Simulation summary

DFT-r2SCAN gives Ga4SeSTe4 (P1) a mean S–neighbor distance (2 nearest neighbors) of 2.230 Å.